At the r2SCAN+rVV10 level, the etch step (*Si)2(*SiH)Si(CH3) + HF(g) → (*Si)2SiF(CH3) + *SiH2 (HF breaking the Si-Si dimer bond) on (100) silicon with a 2×1 dimer reconstruction and every dimer atom singly H-terminated (simulation cell of 1.18 nm²) (remark: this method missed its lab check on barriers) shows a reaction barrier measured from the adsorbed initial state of 1.56 eV, a saddle-point energy relative to the separated-reactant asymptote of 1.36 eV and a backward barrier of 2.56 eV.